Simulation summary

With DFT (r2SCAN), we obtain for a neutral Hf vacancy (site 2 of 2) in Hf2ZrTa3N6 in P3m1 (48-atom cell) a mean outward shift of the defect site's first shell of neighbours of 0.040 Å and a largest shift of a host atom of 0.075 Å.